DFT results

Task: estimate the DFT-r2SCAN result for the strontium iridium nitride Sr3IrN (Pnma).
Answer: formation energy -0.35 eV per atom